crystal & system & method & remark & IR intensity per cell with the field normal to the surface [km/mol] \\
\hline
α-cristobalite SiO2(101) with 4.9 single silanols per nm² & band of the O-H stretch of weakly hydrogen-bonded OH bonded to Si (the 3rd highest in wavenumber of 3 such; one mode per cell) at the reacting site after the step Hf-O-H* + TiCl4 → Hf-O-TiCl3* + HCl (earlier: HfCl4 binds at O-H and loses Cl as HCl, then H2O replaces the grafted group's Cl with OH, releasing HCl (three times)), 1.6 nm² cell & rev-vdW-DF2 & not checked against measurements; the product may have lower forms & 210 \\